Computed values

Q: What does r²SCAN + T-matrix and Boltzmann transport give for a Hf atom occupying a Mg lattice site in rock-salt magnesium oxide (charge +2, no free-carrier scattering, 1e20 defects/cm³) (remark: this method missed its lab check on dopants that give free carriers; the defect's scattering is probably a little low)?
A: The κ_lat(200 K) is 48.0 W m-1 K-1, the κ_lat(400 K) is 28.2 W m-1 K-1 and the κ_lat(600 K) is 19.3 W m-1 K-1.

Q: What does PBEsol (partly with r²SCAN force constants) + T-matrix and Boltzmann transport give for a Sr atom occupying a C lattice site in 3C-silicon carbide in #216 (charge +4, no free-carrier scattering, 1e20 defects/cm³) (remark: the same calculation in r2SCAN missed its lab check on dopants that give free carriers; the defect's scattering is probably a little low; from a small supercell, whose images affect the defect strongly; rough, as an atom is too loosely held to be harmonic)?
A: The κ_lat(200 K) is 204 W m-1 K-1, the κ_lat(400 K) is 133 W m-1 K-1 and the κ_lat(600 K) is 100 W m-1 K-1.

Q: What does HSE06 (partly with r²SCAN force constants) + T-matrix and Boltzmann transport give for a N atom occupying an O lattice site in indium gallium zinc oxide in #160 (ordered model, (3 Ga + 1 Zn)-coordinated O site, charge -1, no free-carrier scattering, 1e20 defects/cm³, averaged over directions) (remark: the same calculation in r2SCAN missed its lab check on dopants that give free carriers; the defect's scattering is probably a little low; the real, disordered material conducts heat much less well)?
A: The κ_lat(200 K) is 42.0 W m-1 K-1, the κ_lat(400 K) is 17.2 W m-1 K-1 and the κ_lat(600 K) is 10.8 W m-1 K-1.

Q: What does PBEsol (partly with r²SCAN force constants) + T-matrix and Boltzmann transport give for a Fe atom occupying an In lattice site in zinc-blende indium phosphide in #216 (neutral, 5 unpaired electrons, 1e20 defects/cm³) (remark: the same calculation in r2SCAN missed its lab check; leaves out scattering by the defect's spin or reorientation)?
A: The κ_lat(200 K) is 40.8 W m-1 K-1, the κ_lat(400 K) is 21.5 W m-1 K-1 and the κ_lat(600 K) is 13.8 W m-1 K-1.

Q: What does PBEsol (partly with r²SCAN force constants) + T-matrix and Boltzmann transport give for a Cl atom occupying an O lattice site in cubic indium(III) oxide (charge +1, no free-carrier scattering, 1e20 defects/cm³) (remark: the same calculation in r2SCAN missed its lab check on dopants that give free carriers; the defect's scattering is probably a little low)?
A: The κ_lat(200 K) is 18.5 W m-1 K-1, the κ_lat(400 K) is 8.51 W m-1 K-1 and the κ_lat(600 K) is 5.78 W m-1 K-1.

Q: What does r²SCAN + T-matrix and Boltzmann transport give for As on Zr's site in monoclinic ZrO2 in P21/c (charge -1, no free-carrier scattering, 1e20 defects/cm³, averaged over directions) (remark: this method missed its lab check on dopants that give free carriers; the defect's scattering is probably a little low; the host's anharmonic force constants fit less well than usual)?
A: The κ_lat(200 K) is 14.8 W m-1 K-1, the κ_lat(400 K) is 7.43 W m-1 K-1 and the κ_lat(600 K) is 5.22 W m-1 K-1.

Q: What does PBEsol (partly with r²SCAN force constants) + T-matrix and Boltzmann transport give for a N atom occupying an As lattice site in zinc-blende indium arsenide (neutral, 1e20 defects/cm³) (remark: the same calculation in r2SCAN missed its lab check; the host's gap nearly or wholly closes in this functional)?
A: The κ_lat(200 K) is 23.9 W m-1 K-1, the κ_lat(400 K) is 11.4 W m-1 K-1 and the κ_lat(600 K) is 7.22 W m-1 K-1.

Task: estimate the HSE06 (partly with r²SCAN force constants) + T-matrix and Boltzmann transport result for a B atom occupying a Be lattice site in α-beryllium oxide (charge -1, B relaxed off the site, no free-carrier scattering, 1e20 defects/cm³, averaged over directions) (remark: the same calculation in r2SCAN missed its lab check on dopants that give free carriers; the defect's scattering is probably a little low).
Answer: κ_lat(200 K) 191 W m-1 K-1, κ_lat(400 K) 122 W m-1 K-1 and κ_lat(600 K) 91.7 W m-1 K-1

Task: estimate the HSE06 (partly with r²SCAN force constants) + T-matrix and Boltzmann transport result for the P interstitial in α-aluminum oxide in #167 (charge +3, no free-carrier scattering, 1e20 defects/cm³, averaged over directions) (remark: the same calculation in r2SCAN missed its lab check on dopants that give free carriers; the defect's scattering is probably a little low).
Answer: κ_lat(200 K) 42.6 W m-1 K-1, κ_lat(400 K) 19.7 W m-1 K-1 and κ_lat(600 K) 13.7 W m-1 K-1

Q: What does HSE06 (partly with r²SCAN force constants) + T-matrix and Boltzmann transport give for a Sb atom occupying a Ga lattice site in zinc-blende gallium arsenide in #216 (charge +2, no free-carrier scattering, 1e20 defects/cm³) (remark: the same calculation in r2SCAN missed its lab check on dopants that give free carriers; the defect's scattering is probably a little low; the change in the bonds probably reaches beyond the atoms calculated; from a small supercell, whose images affect the defect strongly)?
A: The κ_lat(200 K) is 52.2 W m-1 K-1, the κ_lat(400 K) is 27.0 W m-1 K-1 and the κ_lat(600 K) is 18.0 W m-1 K-1.

Q: What does PBEsol (partly with r²SCAN force constants) + T-matrix and Boltzmann transport give for the Fe interstitial in wurtzite aluminum nitride in #186 (neutral, 2 unpaired electrons, 1e20 defects/cm³, averaged over directions) (remark: the same calculation in r2SCAN missed its lab check; leaves out scattering by the defect's spin or reorientation)?
A: The κ_lat(200 K) is 172 W m-1 K-1, the κ_lat(400 K) is 97.8 W m-1 K-1 and the κ_lat(600 K) is 70.9 W m-1 K-1.

Task: estimate the HSE06 (partly with r²SCAN force constants) + T-matrix and Boltzmann transport result for a Sn atom occupying a B lattice site in zinc-blende boron nitride (charge +1, no free-carrier scattering, 1e20 defects/cm³) (remark: the same calculation in r2SCAN missed its lab check on dopants that give free carriers; the defect's scattering is probably a little low; from a small supercell, whose images affect the defect strongly).
Answer: κ_lat(200 K) 396 W m-1 K-1, κ_lat(400 K) 305 W m-1 K-1 and κ_lat(600 K) 270 W m-1 K-1

Task: estimate the PBEsol (partly with r²SCAN force constants) + T-matrix and Boltzmann transport result for an Er substitutional in cubic diamond (carbon) (charge -1, no free-carrier scattering, 1e20 defects/cm³) (remark: the same calculation in r2SCAN missed its lab check on dopants that give free carriers; from a small supercell, whose images affect the defect strongly).
Answer: κ_lat(200 K) 354 W m-1 K-1, κ_lat(400 K) 372 W m-1 K-1 and κ_lat(600 K) 349 W m-1 K-1

Task: estimate the HSE06 (partly with r²SCAN force constants) + T-matrix and Boltzmann transport result for a Fe atom occupying a Ga lattice site in beta-gallium(III) oxide in #12 (octahedral Ga site, neutral, 5 unpaired electrons, 1e20 defects/cm³, averaged over directions) (remark: the same calculation in r2SCAN missed its lab check; leaves out scattering by the defect's spin or reorientation; the change in the bonds probably reaches beyond the atoms calculated).
Answer: κ_lat(200 K) 27.2 W m-1 K-1, κ_lat(400 K) 11.6 W m-1 K-1 and κ_lat(600 K) 7.50 W m-1 K-1

Task: estimate the r²SCAN + T-matrix and Boltzmann transport result for a Hf atom occupying a Si lattice site in zinc-blende Ge0.5Si0.5 in #216 (ordered model, neutral, 1e20 defects/cm³) (remark: this method missed its lab check; the real, disordered material conducts heat much less well).
Answer: κ_lat(200 K) 41.1 W m-1 K-1, κ_lat(400 K) 25.5 W m-1 K-1 and κ_lat(600 K) 19.8 W m-1 K-1